[PBEsol] Al₆N₅P (space group P31m), +2.4% biaxial strain in the (0001) plane, other dimensions held: energy difference ΔE with respect to the unstrained lattice = 16.96 meV/atom, average in-plane stress (σxx + σyy)/2 (tensile > 0) = 9.302 GPa
[PBEsol] rhombohedral germanium telluride, -0.5% uniaxial strain along [1-100]: energy difference ΔE with respect to the unstrained lattice = 0.160 meV/atom, σ (uniaxial, tension positive) = -0.390 GPa
[rVV10] MgBi₂Te₄ (space group R-3m), +3.6% shear strain between [0001] and [1-100]: energy difference ΔE with respect to the unstrained lattice = 3.125 meV/atom, tangential stress = 0.841 GPa
[PBEsol] Sc₂InAl₃N₆ (space group P-3m1), +1.6% biaxial strain in the (0001) plane, other dimensions held: energy difference ΔE with respect to the unstrained lattice = 8.663 meV/atom, average in-plane stress (σxx + σyy)/2 (tensile > 0) = 8.662 GPa
[PBEsol] Cd₃Hg₂S₅ (space group R3m), -1% uniaxial strain along [0001]: energy difference ΔE with respect to the unstrained lattice = 0.519 meV/atom, σ (uniaxial, tension positive) = -0.663 GPa
[LDA] Bi₂OS₂ (space group P4/nmm), +2.25% shear strain between [001] and [100]: energy difference ΔE with respect to the unstrained lattice = 0.606 meV/atom, tangential stress = 0.408 GPa
[PET-MAD-S 1.6+D3(BJ) (machine-learned potential)] RaMgPH (space group P3m1), +1% biaxial strain in the (0001) plane: energy difference ΔE with respect to the unstrained lattice = 1.093 meV/atom, average in-plane stress (σxx + σyy)/2 (tensile > 0) = 0.737 GPa
[PBEsol] MgGeP2 (space group I-42d), +1.5% shear strain between [100] and [001]: energy difference ΔE with respect to the unstrained lattice = 0.687 meV/atom, tangential stress = 0.669 GPa
[r2SCAN] orthorhombic nickel germanide (space group Pnma), -2% biaxial strain in the (001) plane (remark: doubtful): energy difference ΔE with respect to the unstrained lattice = 7.706 meV/atom
[PBEsol] Cs2PoBrCl5 (space group I4mm), +3% biaxial strain in the (100) plane: energy difference ΔE with respect to the unstrained lattice = 3.511 meV/atom, average in-plane stress (σxx + σyy)/2 (tensile > 0) = 0.528 GPa
[PBEsol+D3(BJ)] Cu3N (space group Pm-3m), +1.5% biaxial strain in the (001) plane: energy difference ΔE with respect to the unstrained lattice = 6.253 meV/atom, average in-plane stress (σxx + σyy)/2 (tensile > 0) = 4.996 GPa
[r2SCAN] orthorhombic zirconium molybdate, +0.8% biaxial strain in the (001) plane: energy difference ΔE with respect to the unstrained lattice = 0.786 meV/atom, average in-plane stress (σxx + σyy)/2 (tensile > 0) = 0.849 GPa
[r2SCAN+SOC] wurtzite indium antimonide (space group P6₃mc), +1.8% shear strain between [1-100] and [0001]: energy difference ΔE with respect to the unstrained lattice = 0.617 meV/atom, tangential stress = 0.314 GPa
[r2SCAN+rVV10] SnGe₃O₄ (space group P1), +2.25% biaxial strain in the (001) plane, other dimensions held: energy difference ΔE with respect to the unstrained lattice = 3.748 meV/atom, average in-plane stress (σxx + σyy)/2 (tensile > 0) = 1.520 GPa
[TM] germanium carbide (space group P-6m2), -2% biaxial strain in the (0001) plane: energy difference ΔE with respect to the unstrained lattice = 15.64 meV/atom, average in-plane stress (σxx + σyy)/2 (tensile > 0) = -10.06 GPa
[LDA] Al₂PAs (space group P3m1), +1.5% uniaxial strain along [0001]: energy difference ΔE with respect to the unstrained lattice = 2.162 meV/atom, σ (uniaxial, tension positive) = 2.207 GPa
[LDA] Li2ClI (space group I-42d), -1.5% biaxial strain in the (001) plane: energy difference ΔE with respect to the unstrained lattice = 0.586 meV/atom, average in-plane stress (σxx + σyy)/2 (tensile > 0) = -0.267 GPa
[r2SCAN+SOC] MgPb₃SnS₅ (space group R3m), -2.4% uniaxial strain along [0001]: energy difference ΔE with respect to the unstrained lattice = 2.889 meV/atom, σ (uniaxial, tension positive) = -1.542 GPa
[MEAM (force field)] TiAl3-type VPt₃, +2% biaxial strain in the (100) plane: energy difference ΔE with respect to the unstrained lattice = 11.88 meV/atom, average in-plane stress (σxx + σyy)/2 (tensile > 0) = 6.915 GPa
[PET-MAD-S 1.6 (machine-learned potential)] rhombohedral perovskite lanthanum aluminate, +2.4% biaxial strain in the (10-10) plane: energy difference ΔE with respect to the unstrained lattice = 14.00 meV/atom, average in-plane stress (σxx + σyy)/2 (tensile > 0) = 8.466 GPa
[PET-OMat-S (machine-learned potential)] chalcopyrite beryllium silicon nitride, -1.5% biaxial strain in the (100) plane: energy difference ΔE with respect to the unstrained lattice = 5.165 meV/atom, average in-plane stress (σxx + σyy)/2 (tensile > 0) = -6.596 GPa
[r2SCAN] InGaN₂ (space group R3m), +1% biaxial strain in the (0001) plane: energy difference ΔE with respect to the unstrained lattice = 2.571 meV/atom, average in-plane stress (σxx + σyy)/2 (tensile > 0) = 3.143 GPa
[r2SCAN] CaZrN2 (space group R-3m), +1% biaxial strain in the (0001) plane: energy difference ΔE with respect to the unstrained lattice = 3.523 meV/atom, average in-plane stress (σxx + σyy)/2 (tensile > 0) = 4.258 GPa
[r2SCAN] BaCu3O4 (space group Cmmm), +4.5% uniaxial strain along [001], other dimensions held (remark: doubtful: two programs disagree under PBEsol): energy difference ΔE with respect to the unstrained lattice = 6.220 meV/atom
[BEEF-vdW] K2NiF4-type dicalcium silicate, -1% biaxial strain in the (100) plane: energy difference ΔE with respect to the unstrained lattice = 2.224 meV/atom, average in-plane stress (σxx + σyy)/2 (tensile > 0) = -2.999 GPa
[r2SCAN] Au₂CuSn (space group R3m), -1.5% biaxial strain in the (10-10) plane (remark: doubtful): energy difference ΔE with respect to the unstrained lattice = 1.259 meV/atom
[AM05] LiSr₂AgO₄ (space group P4/mmm), +1.5% uniaxial strain along [001]: energy difference ΔE with respect to the unstrained lattice = 1.544 meV/atom, σ (uniaxial, tension positive) = 2.352 GPa
[r2SCAN] 8H-silicon carbide (space group P6₃mc), +3% uniaxial strain along [1-100], other dimensions held: energy difference ΔE with respect to the unstrained lattice = 14.50 meV/atom, σ (uniaxial, tension positive) = 14.66 GPa
[PBEsol] Sc₂AlN₃ (space group I4/mmm), +2.25% uniaxial strain along [001], other dimensions held: energy difference ΔE with respect to the unstrained lattice = 5.873 meV/atom, σ (uniaxial, tension positive) = 7.978 GPa
[LDA] lithium peroxide (space group C2/m), -2.4% uniaxial strain along [010]: energy difference ΔE with respect to the unstrained lattice = 1.531 meV/atom, σ (uniaxial, tension positive) = -2.189 GPa
[PET-OMAD-S (machine-learned potential)] CuGePS (space group R3m), +1.12% shear strain between [1-100] and [11-20]: energy difference ΔE with respect to the unstrained lattice = 0.217 meV/atom, tangential stress = 0.379 GPa
[PBEsol] Mg₂Cd₃S₃Te₂ (space group R3m), +1.6% uniaxial strain along [11-20]: energy difference ΔE with respect to the unstrained lattice = 0.961 meV/atom, σ (uniaxial, tension positive) = 0.694 GPa